Bi4SrBaS12 [C2/m]
functional: PBEsol
energy of mixing from BaBi2S6 and SrBi2S6 in the P-31m structure: 2.490 meV/atom